DFT results

Hf1 N3 Zr2 (P-3m1) by DFT-PBE → DOS near EF (about ±0.2 eV) 0.317 states/eV per atom, G_Hill 153.9 GPa, E_Hill 384.3 GPa, stiffness matrix element C11 451.6 GPa, stiffness matrix element C12 141.2 GPa, stiffness matrix element C13 171.8 GPa
TiMoSi2 (Pmn21) by DFT-r2SCAN → DOS near EF (about ±0.2 eV) 0.439 states/eV per atom
1T-CoTe2 by rev-vdW-DF2 → DOS near EF (about ±0.2 eV) 0.502 states/eV per atom, mean Fermi velocity ⟨vF⟩ 5.703 10⁵ m/s
HfSeTe (P-3m1), sheet, 2 layers by DFT (LDA) → DOS near EF (about ±0.2 eV) 0.242 states/eV per atom